First-principles data

Crystal	Case	Theory	Remark	Thermochemical threshold energy at 0 K [eV]
the gas-phase dissociative electron attachment e⁻ + CuCl(C2Me2) → CuCl⁻ + MeC≡CMe	C2Me2: 2-butyne	PBE0-D3(BJ)//ωB97X-D3(BJ)	not checked against measurements	0.42
gas-phase dissociative electron attachment e⁻ + Hf(OMe)4(AsH3) → Hf(OMe)3(AsH3) + OCH3⁻	-	B2GP-PLYP-D3(BJ)//ωB97X-D3(BJ)	not checked against measurements	3.63
the gas-phase ion-pair formation e⁻ + Hdmamp → CH3C(CH2)(CH3)OH⁺ (rearranged) + NMe2⁻ + e⁻	parent molecule: 1-dimethylamino-2-methyl-2-propanol	ωB97M-V//ωB97X-D3(BJ)	not checked against measurements	8.65
the gas-phase dissociative electron attachment e⁻ + i-Si4H10 → Si(SiH3)3 + H⁻	-	r²SCAN-D4//ωB97X-D3(BJ)	not checked against measurements	2.71
the gas-phase dissociative electron attachment e⁻ + HfCp2(OMe)2 → HfCp(OMe)2⁻ + Cp	-	PBE0-D3(BJ)//ωB97X-D3(BJ)	not checked against measurements	3.52
the gas-phase dissociative ionization e⁻ + ReH4 → ReH3⁺ + H + 2 e⁻	-	CCSD(T)//ωB97X-D3(BJ)	not checked against measurements	10.45
the gas-phase dissociative ionization e⁻ + Zr(NMe2)2(OH) → Zr(NMe2)2⁺ + OH + 2 e⁻	-	ωB97M-V//ωB97X-D3(BJ)	not checked against measurements	11.08
reaction SnOI(g) + e⁻ → SnO⁺(g) + I(g) + 2e⁻	-	CCSD(T)//ωB97X-D3(BJ)	not checked against measurements	10.30
HOCO2⁻ formation by electron attachment to gas-phase CO(OH)2 with loss of a neutral hydrogen atom	parent molecule: carbonic acid	B2GP-PLYP-D3(BJ)//ωB97X-D3(BJ)	not checked against measurements	0.95
gas-phase dissociative ionization e⁻ + SiH3(dmae) → SiH2(dmae)⁺ + H + 2 e⁻	dmae: 2-dimethylaminoethoxo	PBE0-D3(BJ)//ωB97X-D3(BJ)	not checked against measurements	8.13
gas-phase dissociative ionization e⁻ + nHexNH2 → CH3CH2CH2CH2CH2CH2 + NH2⁺ + 2 e⁻	parent molecule: hexylamine	r²SCAN-D4//ωB97X-D3(BJ)	-	14.34
reaction TiBr3(g) + e⁻ → TiBr2⁺(g) + Br(g) + 2e⁻	-	B2GP-PLYP-D3(BJ)//ωB97X-D3(BJ)	not checked against measurements	11.78
fragmentation of an isolated InH2(NiPr2) molecule into InH2⁻ and NiPr2 upon electron attachment	-	r²SCAN-D4//ωB97X-D3(BJ)	not checked against measurements	1.10
gas-phase dissociative ionization e⁻ + OEt → MeCHO + H⁺ + 2 e⁻	parent molecule: ethoxyl radical	PBE0-D3(BJ)//ωB97X-D3(BJ)	not checked against measurements; a structure keeps a stray imaginary mode	14.45
gas-phase dissociative ionization e⁻ + TiCpBr3 → TiBr3⁺ + Cp + 2 e⁻	-	ωB97M-V//ωB97X-D3(BJ)	not checked against measurements	11.94
the gas-phase dissociative electron attachment e⁻ + acac → CH3C(O)CHCO⁻ + CH3	parent molecule: the neutral radical of the acetylacetonato ligand	CCSD(T)//ωB97X-D3(BJ)	not checked against measurements	0.51